Calculated properties

Within GGA-PBEsol, Fe<sub>2</sub>Co<sub>4</sub>PbSi (#166) (+1% biaxial strain in the (0001) plane) is found to have a density of states within about 0.2 eV of the Fermi energy of 0.675 states/eV per atom, a spin polarization ratio near the Fermi energy of -30.86 % and a max. atomic spin moment m<sub>s</sub> of 2.757 Bohr magnetons.

K<sub>2</sub>TeCl<sub>6</sub> (potassium hexachlorotellurate) (#225) (at 1 GPa) was studied in r2SCAN meta-GGA, where its calculated electronic band gap equals 2.59 eV.

ZrHfO4 (Pmmn) (on the lattice of ZrTiO4) was studied in revTPSS, where its conduction-band effective mass equals 0.97 m0.

Ag<sub>2</sub>In<sub>2</sub>GeS<sub>6</sub> (#9) (+2.25% shear strain between [010] and [001]) was studied in DFT-LDA, where its directionally averaged hole effective mass (harmonic mean) equals 0.889 m0.

BaCaTi<sub>2</sub>O<sub>6</sub> (#123) (+3% biaxial strain in the (001) plane, other dimensions held) was studied in CHGNet 0.3.0+D3(BJ) (machine-learned potential), where its total energy per atom referenced to zero strain equals 25.60 meV/atom and its direction-averaged in-plane stress σ<sub>ip</sub> (positive for tension) equals 10.58 GPa.

TaVN<sub>2</sub> (#156) was studied in r2SCAN meta-GGA, where its density of states within about 0.4 eV of the Fermi energy equals 0.544 states/eV per atom.

Within GGA-PBEsol, Au<sub>2</sub>O<sub>3</sub>I (#166) (at 12 GPa) is found to have a density of states within about 0.4 eV of the Fermi energy of 0.662 states/eV per atom.

Sb<sub>2</sub>Te<sub>3</sub> (antimony tritelluride) (#62) (-1.2% uniaxial strain along [001]) was studied in PBE+D3(BJ), where its calculated min. direct gap equals 0.371 eV.

A sheet of ZnAl<sub>2</sub>S<sub>4</sub> (zinc thioaluminate) was studied in HSE03 (remark: doubtful: this k-mesh is coarse for a metal), where its workfunction equals 6.87 eV.

Within PET-OMAD-S (machine-learned potential), Nb4AsP3 (C2) (+3% uniaxial strain along [010], other dimensions held) is found to have a total energy per atom referenced to zero strain of 9.532 meV/atom and a uniaxial tensile stress (negative in compression) of 6.238 GPa.

Pd<sub>3</sub>Ni<sub>5</sub> (#6) was studied in GGA-PBEsol, where its density of states within about 0.2 eV of the Fermi energy equals 1.964 states/eV per atom, its spin polarization ratio near the Fermi energy equals -79.30 % and its max. atomic spin moment m<sub>s</sub> equals 0.791 Bohr magnetons.

Within TPSS, SrRu<sub>2</sub>HfO<sub>6</sub> (#225) is found to have a magnetic moment per atom of 0.19 Bohr magnetons per atom.

YScMn<sub>2</sub>O<sub>6</sub> (#164) was studied in GGA-PBEsol, where its density of states within about 0.2 eV of the Fermi energy equals 0.135 states/eV per atom and its max. atomic spin moment m<sub>s</sub> equals 3.529 Bohr magnetons.

NaY2FeO6 (R-3) (+3% uniaxial strain along [0001]) was studied in GGA-PBEsol, where its conduction-band effective mass equals 1.65 m0.

TiMoN2 (P-6m2) (-0.8% biaxial strain in the (0001) plane) was studied in GGA-PBE, where its density of states within about 0.2 eV of the Fermi energy equals 0.324 states/eV per atom, its average Fermi velocity equals 2.077 10⁵ m/s, its total energy per atom referenced to zero strain equals 2.851 meV/atom and its direction-averaged in-plane stress σ<sub>ip</sub> (positive for tension) equals -5.805 GPa.

lonsdaleite germanium (-0.8% biaxial strain in the (10-10) plane) was studied in GGA-PBEsol (remark: doubtful: the k-mesh, or the interpolation on it, may be too coarse), where its minimum optical phonon frequency ω<sub>min</sub> at the Γ point (imaginary modes negative) equals 47.46 1/cm.

Within GGA-PBEsol, KH2PO3S (Cm) (+3% biaxial strain in the (100) plane) is found to have a largest K–ligand distance in the first coordination shell of 3.235 Å and an ε<sub>⊥</sub> (normal to the (100) plane) of -2.669 %.

zinc-blende GaAs (F-43m) (-3% biaxial strain in the (001) plane, other dimensions held) was studied in GGA-PBEsol, where its directionally averaged hole effective mass (harmonic mean) equals 0.103 m0, its total energy per atom referenced to zero strain equals 21.61 meV/atom and its direction-averaged in-plane stress σ<sub>ip</sub> (positive for tension) equals -5.340 GPa. Measurements on unstrained GaAs (F-43m) find a hole mass of 0.45 m_e (valence band mass).

Within PET-MAD-S 1.6 (machine-learned potential), a 2D sheet of ReMo2S3Se3 (in-plane strain: +1.5%, biaxial) is found to have a total energy per atom referenced to zero strain of 6.045 meV/atom and an avg. in-plane σ<sub>2D</sub> (tension > 0) of 2.031 N/m.

cubic CaTiO3 (Pm-3m) (started as Pm-3m) was studied in WC, where its calculated electronic band gap equals 1.83 eV. Measurements on CaTiO3 (Pnma) find a band gap of 3.5 eV (approximate value).

Within GGA-PBE, HfZrCN (#6) (+2% uniaxial strain along [010]) is found to have a density of states within about 0.4 eV of the Fermi energy of 0.237 states/eV per atom.

WMoTe<sub>4</sub> (#8) (-1% biaxial strain in the (100) plane) was studied in rev-vdW-DF2, where its total energy per atom referenced to zero strain equals 2.601 meV/atom and its direction-averaged in-plane stress σ<sub>ip</sub> (positive for tension) equals -1.501 GPa.

Within GGA-PBE, NbWCN (#156) (+2.4% biaxial strain in the (0001) plane) (remark: doubtful) is found to have a total energy per atom referenced to zero strain of 24.97 meV/atom.

Within GGA-PBEsol, Y2InGa3N6 (P31m) (-2% biaxial strain in the (0001) plane) is found to have a V/N of 13.8 Å^3/atom.